Computed values

Q: What does r2SCAN meta-GGA give for YOF (space group P21/c) (at 300 K)?
A: The phononic part of the thermal conductivity for heat flow along the crystallographic a axis is 5.6 W/(m·K), the b-direction phonon thermal conductivity k$_{ph}$ is 7.0 W/(m·K) and the phonon thermal conductivity parallel to c is 9.3 W/(m·K).

Task: estimate the r²SCAN+U result for BaFe(SO$_{4}$)$_{2}$ (space group P$\bar{1}$, no. 2) (at T = 300 K).
Answer: phonon frequency below which 50% of the heat is carried for a grain size of 100 nm 63 cm^-1 and phonon frequency below which 90% of the heat is carried for a grain size of 100 nm 176 cm^-1